Calculated properties

At the SevenNet-l3i5 (machine-learned potential) level, InYTeSe (Ima2) shows a formation enthalpy of -1.0 eV/atom.